Simulation summary

PBE+D3(BJ) gives a 2D sheet of HfTaSe$_{4}$ [C2/m] (2-layer-thick film) a work function of 4.84 eV.
PBE predicts that Mg substituting for V in a sheet of VCl3 (25% Mg) has a work function of 6.13 eV.
PBE predicts that a hcp Pd(10$\bar{1}$0) slab (11.8 Å thick film) has a work function of 5.19 eV. Experiment gives Pd (Fm-3m) a work function of 5.22 eV (polycrystal, photoelectric effect).
PW91 predicts that the (110) surface of CrAu4 [I4/m] (13.8 Å film) has a work function of 4.97 eV.
PBE gives a Na$_{2}$Au(100) slab [I4/mcm] (11.1 Å thick film) a work function of 2.51 eV.
PBEsol predicts that the (001) surface of tetragonal WSi2 [I4/mmm] (3.9 Å film) has a work function of 4.52 eV. In experiments on WSi2 (I4/mmm), the work function is 4.62 eV.
r2SCAN predicts that a PtPdGeSi(010) slab [Pmc2$_{1}$] (18.5 Å thick film) has a work function of 4.74 eV.
AM05 predicts that the (100) surface of RbMnTe2 [I-4m2] (4.3 Å film) has a work function of 4.22 eV.